* monoclinic Ti3Ta3Si4 (C2): r2SCAN+SOC density of states within about 0.4 eV of the Fermi level 0.341 states/eV per atom
* monoclinic Ba2SrTaO6 (P21/c), Na substitutional on Sr, 1 of 4 replaced: HSE12 density of states within about 0.4 eV of the Fermi level 0.461 states/eV per atom
* tetragonal FeIr3 (P4/mmm): GGA-PBEsol density of states within about 0.4 eV of the Fermi level 1.085 states/eV per atom, largest spin moment on one atom 2.308 μB
* tetragonal Ce4Pd8CuPtGa6 (I-42m): r²SCAN (remark: doubtful: the cells may be in different spin or electronic states, so their differences needn't come from the stated change) density of states within about 0.4 eV of the Fermi level 0.702 states/eV per atom, spin polarisation near the Fermi level 32.96 %, largest spin moment on one atom 0.896 μB
* trigonal Zr2C (P-3m1), Ti substitutional on Zr, with 12.5% titanium: r²SCAN density of states within about 0.4 eV of the Fermi level 0.750 states/eV per atom
* rhombohedral Ta2WB6 (R-3m): DFT-LDA density of states within about 0.4 eV of the Fermi level 0.363 states/eV per atom, energy of mixing from TaB2 and WB2 in the P6/mmm structure 1.622 meV/atom
* trigonal HfTaS2Te2 (P3m1), As substitutional on S (next to 3 Ta), 1 of 8 replaced: r2SCAN+rVV10 density of states within about 0.4 eV of the Fermi level 0.419 states/eV per atom
* orthorhombic Ag5CuSn2 (Fmm2): vdW-DF density of states within about 0.4 eV of the Fermi level 0.268 states/eV per atom